{"formula": "CH3OH* decomposition to CH2OH* and H* on the (211) face of iridium carrying 1.6 acetylacetonate groups per square nanometer", "case": "1.82 nm² cell, acac: acetylacetonate", "xc": "RPBE//rev-vdW-DF2", "remark": "the layer has a lower arrangement that the search missed; the layer rearranges into a higher form than its reference, and a lower one may exist; the search may have missed a lower arrangement of the layer; any barrier to entering the layer is left out", "apparent activation barrier, referenced to the gas-phase reactant [eV]": 0.14}
{"formula": "clean Pd(111) single-crystal surface", "case": "ordered monolayer of the phosphonic acid C4H11O3P (R-PO(OH)2 → RPO3H* + ½ H2, R = butyl), 5.09 molecules/nm², 1 per cell", "xc": "BEEF-vdW on rev-vdW-DF2 geometries", "remark": "not checked against measurements; r2SCAN+rVV10's magnetism here may be an artefact", "reaction energy per molecule relative to the uncoated surface and gas-phase molecules (negative = favorable) [eV]": -0.39, "surface work function prior to functionalisation [eV]": 5.48}
{"formula": "Si on Ga's site with added H near the interface of pseudomorphic Al0.25Ga0.75N on GaN(0001)", "case": "Al0.25Ga0.75N/GaN interface 1, gallium-polar (0001) orientation of the GaN, 3.6 Å into the GaN", "xc": "HISS", "remark": "one site in one model; the passivant doesn't stay bonded at the defect; the same calculation in HSE06 missed its lab check", "Et − Ev (+2/0), GaN [eV]": 2.84}
{"formula": "rutile O2Sn", "sg": "P42/mnm, No. 136", "case": "Ga–In defect pair (GaSn–InSn), lowest-energy configuration for each charge state", "xc": "DD-r2SCAN", "remark": "the pair may not be bound; not checked against measurements", "(-/2-) level relative to the valence band maximum [eV]": 2.03, "shift per unit pressure of the (-1/-2) defect level measured from the valence band edge, ET − EV [meV/GPa]": 0, "d(EC − ET)/dp, -1/-2 level [meV/GPa]": 54}
{"formula": "Ba,W co-doped antipolar orthorhombic Pbca ZrO2 with 3.12% Ba and 3.12% W on the cation sites", "case": "0 GPa, Zr30BaWO64 quasirandom supercell, single configuration", "xc": "HSE06 on r2SCAN+rVV10 geometries", "remark": "not checked against measurements", "E − E_Pca2_1 [meV per formula unit]": -8.2}
{"formula": "amorphous TaC with one Ta atom replaced by Be", "case": "arithmetic mean over sites", "xc": "RPBE on r2SCAN geometries", "remark": "not checked against measurements; a learned potential made the glass; some hops don't start from their lowest state; only 2 sites gave a value; sites were chosen for an easy hop of the host's atom", "migration energy for exchange with a neighbouring Ta vacancy [eV]": 0.27}
{"formula": "B2Ta", "sg": "P6/mmm, No. 191", "case": "C interstitial (C_i), another low-energy configuration, C with 2 neighboring B, 1.03 Å from the closest B site of the perfect crystal", "xc": "PBEsol on rescaled r2SCAN geometries", "remark": "not checked against measurements; the real crystal is probably full of vacancies, unlike this ideal one", "ΔE vs. r2SCAN ground-state site (C coordinated by 2 B, off-site host B), excl. ZPE [eV]": 0.24}
{"formula": "Ge-Ge bond cleavage in Ge(OH)2F-GeH3 (a cluster model of germanium) by OH⁻ in aqueous solution", "case": "microsolvated by 3 extra waters, 1 mol/L etchant, associative route", "xc": "ωB97M-V/SMD//B3LYP-D4", "remark": "this method missed its lab check; ωB97M-V's barriers for Ge and SiGe are far above those from measured etch rates", "Gibbs free energy barrier at 25 °C (largest rise from the reactants or any preceding minimum) [kJ mol⁻¹]": 89.7, "per-bond log10 TST rate (rate in s⁻¹) for 1 M etchant at T = 25 °C": -2.9, "log k2 (Eyring, per bond, k2 in M⁻¹ s⁻¹, 25 °C, infinite dilution)": 0.2}
{"formula": "near-interface Si dangling bond with two O and one Si back-bonds at SiO2 on Si(001) (model 2)", "case": "0.9 Å into the amorphous SiO2 from interface 1, total charge +1, reaction: Si-H → bare Si + H on a nearby anion", "xc": "HISS", "remark": "one path at one site in one model; the same calculation in HSE06 missed its lab check", "ETS relative to neutral passivated site + hole at Si VBM [eV]": 2.52, "final-state energy vs. neutral passivated site plus a hole at EV of Si [eV]": 2.27}
{"formula": "a free-standing (10-10) film of 6 cation layers cut from wurtzite (P63mc) AlN", "case": "3×2 cell, bare, doped with 1 Sc for Al per 92 Å² cell, dopants in the outermost cation layer", "xc": "LDA on r2SCAN+rVV10 geometries", "remark": "not checked against measurements", "solution energy (taking up rock-salt ScN and giving off wurtzite AlN) [eV per Sc]": 0.244, "doping-induced change in the vacuum level difference (dopant-side surface minus opposite surface) [eV]": -0.54}
{"formula": "Ga3AlP4", "sg": "P-43m", "case": "C on Ga's site, an ordered alloy", "xc": "r2SCAN with HSE06 band edges", "remark": "a charge may not be stable; this method missed its lab check on levels", "zero-phonon line for hole capture in charge state 0 [eV]": 1.39, "lattice relaxation energy for hole capture by the 0 charge state [eV]": 0.70, "avg. phonon energy (h⁺ capture at q = 0) [meV]": 23, "lower limit of the Huang-Rhys parameter for hole capture at q = 0": 30.5, "classical activation energy for non-radiative capture of a hole by the defect with charge 0 [eV]": 0.17, "FWHM at 300 K of the luminescence from hole capture by a centre of charge 0 [eV]": 0.46}
{"formula": "h-BN", "sg": "P63/mmc", "case": "N on B's site, net spin 0 μB at charge +2 and 1 μB at charge +1", "xc": "HISS", "remark": "this method missed its lab check", "(2+/+) level relative to the valence band maximum [eV]": 0.39, "(2+/+) level's depth below the conduction band minimum [eV]": 5.86}
{"formula": "5-layer stack of H-MoTe2 in AbA BcB CaC BcB CaC stacking", "case": "stacking notation starts at the bottom, capitals mark anions", "xc": "HSE06-D3(BJ) on r2SCAN+rVV10 geometries", "remark": "not checked against measurements", "electrostatic potential offset between vacuum plateaus (top minus bottom) [mV]": -105.7, "vertical electric polarisation P_2D (upwards taken as positive) [pC/m]": -0.936}
{"formula": "amorphous Ga2O3", "case": "O atom (bonded to 3 Ga; 3.84 Å from the defect) at an O vacancy (charge 0; the missing O was bonded to 3 Ga; nearest metals Ga at 1.5 Å, Ga at 1.6 Å, Ga at 2.1 Å, Ga at 3.2 Å and Ga at 3.4 Å)", "xc": "LAK on r2SCAN geometries", "remark": "such values missed their lab check; a learned potential made the glass", "C_Q(¹⁷O) [MHz]": 6.40}
{"formula": "the gas-phase reaction Mo(CO)5 + SiH3NHSiH3 → MoH(N(SiH3)2)(CO)5", "case": "second reactant: a molecular model of an imide bridge; surface modeled: silicon nitride", "xc": "ωB97M-V//ωB97X-D3(BJ)", "remark": "not checked against measurements; the path may end in a higher isomer of the product", "reaction enthalpy ΔHr (298 K) [kJ mol⁻¹]": 10.1, "reaction Gibbs energy ΔrG at 100 °C and 1 bar [kJ mol⁻¹]": 76.3, "reaction Gibbs energy ΔrG at 200 °C and 1 bar [kJ mol⁻¹]": 93.8, "reaction Gibbs energy ΔrG at 300 °C and 1 bar [kJ mol⁻¹]": 111.0, "reaction Gibbs energy ΔrG at 400 °C and 1 bar [kJ mol⁻¹]": 128.0}
{"formula": "rutile O2Ti", "case": "Hg on the Ti site (HgTi), total magnetic moment 1 μB for q = -1 and 0 μB for q = -2", "xc": "hybrid DFT (HSE06)", "remark": "one charge is never the lowest (negative U); depends on the cell's size; such barriers missed their lab check, and real ones can be far lower", "classical electron trapping barrier from configuration-coordinate potential energy curves, defect charge -1 before capture [eV]": 0.88, "Marcus barrier height for electron trapping at the defect with charge -1 [eV]": 0.90}
{"formula": "Os", "sg": "P63/mmc, No. 194", "case": "unsupported (0001) film with a thickness of 0.65 nm, made, 3 atomic planes, ordered array of 7.7 H adatoms per nm² on the upper surface, at 300 K, current flow in the [11-20] direction", "xc": "PBEsol + non-self-consistent spin-orbit coupling on rescaled r2SCAN geometries", "remark": "not checked against measurements", "ballistic electrical conductance per unit width with a rigid -0.2 eV shift of the Fermi level [G₀/nm]": 8.57, "ballistic electrical conductance per unit width with a rigid -0.1 eV shift of the Fermi level [G₀/nm]": 8.84, "ballistic electrical conductance per unit width with a rigid +0.1 eV shift of the Fermi level [G₀/nm]": 10.0, "ballistic electrical conductance per unit width with a rigid +0.2 eV shift of the Fermi level [G₀/nm]": 10.6}
{"formula": "zinc-blende GaP", "case": "Si–H defect pair (Si_Ga–H_i), charge +1, spin 1/2, about C3v symmetry, nucleus: Ga with 4 P at 2.34 to 2.37 Å, 6.49 Å from the atom with the most spin, mean of 3 alike", "xc": "hybrid DFT (HSE06)", "remark": "this charge is never the stable one; the isotropic part lacks core polarization", "A_iso(⁶⁹Ga) [MHz]": 48.7, "axial hyperfine coupling constant b of ⁶⁹Ga (with A∥ = a + 2b) [MHz]": 3.11}
{"formula": "Cl transfer to the surface (SiHCl3* → SiHCl2* + Cl*) on the Si-terminated NbSi2(10-12) slab with a preadsorbed Nb layer of 16.9 atoms nm⁻²", "case": "supercell area of 1.53 nm²", "xc": "harmonic transition-state theory on RPBE//rev-vdW-DF2", "remark": "the surface itself rearranges; the layer rearranges into a lower form than its reference; an adsorbed state may be short-lived; it may split as it lands; counts from the reactant's rearranged layer; the layer is metastable; the path may rise further; only an estimate, as no saddle converged; may be too fast, as any rise to the separated fragments isn't counted; a reactant or product has no intact minimum", "log10 of the forward rate constant in s⁻¹ at 200 °C": 8.0, "log10 of the forward rate constant in s⁻¹ at 300 °C": 8.7, "log10 of the forward rate constant in s⁻¹ at 400 °C": 9.2}
{"formula": "initially bare Cu(111), then modified (added Cl: 9.1 per nm²)", "case": "recoil ejection of CuCl from the surface, kick along the outward normal to the group CuCl as a whole with ligands that it shared with its neighbours, which has 9 Cu-Cu, 2 Cu-Cl and 2 Cl-Cu bonds to the surface and whose Cu lies 1.60 Å below the highest atom, 0.66 nm² cell at 0 K, one trajectory after a recoil of 5.297 eV", "xc": "r2SCAN molecular dynamics", "kinetic energy of CuCl along the surface normal at t = 150.13 fs [eV]": 1.40, "kinetic energy of CuCl along the surface normal at t = 181.39 fs [eV]": 0.99, "kinetic energy of CuCl along the surface normal at t = 221.58 fs [eV]": 0.59, "kinetic energy of CuCl along the surface normal at t = 270.7 fs [eV]": 0.40}
{"formula": "gas-phase DEA channel YCl3(thf) + e⁻ → YCl2(thf)⁻ (weakly bound fragment complex) + Cl", "case": "thf: tetrahydrofuran", "xc": "ωB97M-V//ωB97X-D3(BJ)", "remark": "not checked against measurements", "thermochemical threshold at 0 K [eV]": 5.15}
{"formula": "orthorhombic (Pca2_1) Hf0.5Zr0.5O2(001) ferroelectric capacitor with Ta-terminated TaN(111) electrodes at zero bias", "case": "monodomain ordered-alloy film 8 cation layers thick, rock-salt TaN strained into registry with it, atomically sharp interfaces, cubic fluorite taken as zero polarization, H added to the top interface at 1/2 per outermost cation, P_down state (away from the top electrode)", "xc": "LDA on r2SCAN+rVV10 geometries", "remark": "not checked against measurements", "through-thickness electric field in the film (positive along P, negative against it) [MV/cm]": 4.7}
{"formula": "B2Ti", "sg": "P6/mmm, No. 191", "case": "interstitial N diffusion", "xc": "RPBE on rescaled r2SCAN geometries", "remark": "not checked against measurements; one hop wasn't confirmed by a DFT saddle, so a barrier may be higher; reaching this path from the most stable site may cost more", "migration energy for three-dimensional diffusion excluding zero-point energy [eV]": 0.38, "Em for 3D diffusion (incl. r2SCAN ZPE) [eV]": 0.35}
{"formula": "amorphous In-Zn oxide (In:Zn = 1:2)", "case": "In atom (bonded to 4 O; to 5 O without the defect; 3.43 Å from the defect) at interstitial H (charge +1; as a hydroxyl; nearest metals Zn at 2.2 Å, In at 2.5 Å, In at 2.7 Å, Zn at 2.8 Å and Zn at 2.9 Å)", "xc": "LAK on r2SCAN geometries", "remark": "such values missed their lab check, which had only other elements; a learned potential made the glass", "nuclear quadrupole interaction constant C_Q(¹¹⁵In) [MHz]": 250}